First-principles data

Pb$_{2}$CdSnTe$_{4}$ in R3m, no. 160 by GGA-PBEsol => atomic volume 31.1 Å3/atom